crystal	symmetry	system	method	result
Ta3Hf2C5 (tantalum hafnium carbide)	I4/mmm	in the Ta3Ti2C5 lattice	r2SCAN	average distance from each atom to its closest neighbor 2.183 angstrom; avg. NN distance at the Hf site (6 neighbors) 2.224 angstrom
ordered Nb0.75Ta0.25O2	C222	-1% (100) biaxial strain	PBEsol	volume per atom 11.6 Å^3/atom